Calculations on NH2 precursor or reactant on an unpassivated cubic TaN (100) surface, distorted (undissociated, 0.65 molecules/nm²) with rev-vdW-DF2 (remark: the thin slab distorts; the surface is metastable, as it has a lower form) yield a shortest bond from adsorbate N to surface Ta of 2.27 Å.

With RPBE, we obtain for NH2/Ta(110), clean surface (undissociated, 0.81 molecules/nm²) a shortest bond from adsorbate N to surface Ta of 2.28 Å.